Simulation summary

| formula | space group | system | method | remark | result |
|---|---|---|---|---|---|
| Si | Fd-3m | gold impurity on silicon site at an intrinsic (vacancy-type) Frank partial dislocation, Burgers vector 1/3⟨111⟩, line along ⟨110⟩, fault plane (111), core structure: 5/7 ring, with every atom fourfold, one defect per 15.4 Å of line | HSE06 on r2SCAN geometries | the same calculation in r2SCAN missed its lab check | binding energy to the dislocation (positive if they attract, Fermi level at mid-gap, charge -1 at the core and 0 in the bulk) 2.35 eV; binding energy to the dislocation (positive if they attract, charge 0) 2.13 eV; binding energy to the dislocation (positive if they attract, charge -1) 2.45 eV |
| SiC | P63mc | Mo on Si's site at the C core of the basal 90° Shockley partial, 4H polytype, Burgers vector 1/3⟨1-100⟩, line along ⟨11-20⟩, glide plane (0001), core structure: glide set, with the single-period reconstruction, one defect per 12.3 Å of line | DFT (r2SCAN) | this method missed its lab check in Si; the clean core has a lower form, which was corrected for | binding energy to the dislocation (positive if they attract, Fermi level 0.51 eV above the valence band) 1.75 eV; binding energy to the dislocation (positive if they attract, Fermi level 2.07 eV above the valence band) 2.29 eV |
| Ta | Im-3m | Pd_Ta at a ⟨100⟩-type edge dislocation, b = ⟨100⟩, line direction ⟨011⟩, slip plane (011), defect spacing of 9.3 Å along the line | DFT-PBEsol | the same calculation in r2SCAN missed its lab check | binding energy to the dislocation (positive if they attract) 0.78 eV |
| GaAs | F-43m | tellurium on the arsenic site at the undissociated screw dislocation, Burgers vector 1/2⟨110⟩, line along ⟨110⟩, core structure: glide set, reconstructed with a double period, one defect per 16.0 Å of line | dielectric-dependent r2SCAN hybrid on r2SCAN geometries | the same calculation in r2SCAN missed its lab check in Si | binding energy to the dislocation (positive if they attract, charge +1) 0.36 eV |